Calculated properties

When MgAl₂SnO₆ (space group No. 164) is calculated with DFT-LDA (remark: doubtful: it includes the strain energy of another functional's geometry), the energy of formation is -2.73 eV per atom.
We ran SevenNet-0 (machine-learned potential) on VNi (space group No. 38) and found that its volume is 12.0 Å³ per atom.
We ran PBEsol+DMFT on PtNi₃SiGe (space group No. 187) and found that its computed band gap is 0.00 eV.
We ran DFT (PBEsol) on ZnSb₂O₆ (space group No. 12) (pressurized to 20 GPa) and found that its mean electron mass is 0.24 electron masses.
When Ca₂AgCuS₂F₂ (space group No. 115) (keeping the Sr₂AgCuS₂F₂ lattice) is calculated with hybrid DFT (HSE06), the computed band gap is 2.08 eV.
We ran DFT (r2SCAN) on Pb₃Cd₂Se₅ (space group No. 166) and found that its energy of formation is -0.66 eV per atom.
We ran DFT (PBEsol) on Ga2AlBP3Sb (space group P3m1) (+0.75% biaxial strain in the (0001) plane) and found that its density of states within about 0.2 eV of the Fermi level is 0.140 states/eV per atom, its energy relative to the unstrained cell is 1.005 meV/atom and its mean in-plane stress, positive in tension is 1.107 GPa.
We ran PET-OMAD-S (machine-learned potential) on Pb₂Sn₂MgCdS₆ (space group No. 5) (remark: without LO-TO splitting) and found that its top optical phonon is 251 cm⁻¹.
When GdAgOSe (space group No. 129) is calculated with TASK, the net moment is 1.75 μB per atom.
We ran DFT (PBEsol) on Ti₃Co₂Cu₂Al (space group No. 25) and found that its lattice constant a is 4.193 Å, its lattice constant b is 4.287 Å, its lattice constant c is 5.878 Å, its density is 6.531 g/cm³ and its mean distance to the nearest neighbour is 2.418 Å.
We ran MACE-MPA-0 (machine-learned potential) on TaWN (space group No. 129) and found that its volume is 12.4 Å³ per atom.
When RhNi₃Al₄ (space group No. 123) is calculated with rev-vdW-DF2, the energy of formation is -0.75 eV per atom.
We ran hybrid DFT (HSE06) on Li2ZnSiSe2Te2 (space group C2) (remark: doubtful) and found that its mean electron mass is 0.28 electron masses.
We ran mBEEF on SrHOBr (space group No. 186) (remark: doubtful: it includes the strain energy of another functional's geometry) and found that its energy of formation is -2.25 eV per atom.
When SrMgZn₂Ga₂ (space group No. 164) is calculated with DFT (PBEsol), the energy of formation is -0.30 eV per atom.
When Cs2KAgF6 (space group Fm-3m) is calculated with MS-B86bl, the energy of formation is -1.98 eV per atom.